First-principles data

Formula	Space group	Functional	Volume [Å³ per atom]
RbScI3	P63/mmc	r²SCAN+rVV10	38.3